r2SCAN+rVV10 run on AgAlBr2Cl2 (space group P1, no. 1) finished: theoretical least direct gap = 3.99 eV
HSE06 run on PbNi(SeO3)2 (space group Cmc2_1, no. 36) finished: theoretical least direct gap = 4.85 eV, theoretical band gap with spin-orbit coupling = 4.57 eV
r²SCAN run on Au2F5 (space group P-1, no. 2) finished: theoretical least direct gap = 0.52 eV, theoretical band gap with spin-orbit coupling = 0.39 eV
HSE06 run on BaAg2GeSe4 (space group I222, no. 23) finished: theoretical least direct gap = 0.92 eV, theoretical band gap with spin-orbit coupling = 0.92 eV; vs experiment: band gap 1.57 eV (orthorhombic)
r²SCAN run on Cs2Sn2Ge2O7 (space group P-3m1) finished: theoretical least direct gap = 3.52 eV, theoretical band gap with spin-orbit coupling = 3.16 eV
HSE06 run on CsMgZn3As2P (space group Pmm2, no. 25) finished: theoretical least direct gap = 0.95 eV, theoretical band gap with spin-orbit coupling = 0.89 eV
HSE06 run on K2AmF6 (space group Immm, no. 71) finished: theoretical least direct gap = 3.61 eV
HSE06 run on TlBi2NpO8 (space group C2/m) finished: theoretical least direct gap = 1.58 eV, theoretical band gap with spin-orbit coupling = 1.17 eV, theoretical least direct gap with spin-orbit coupling = 1.37 eV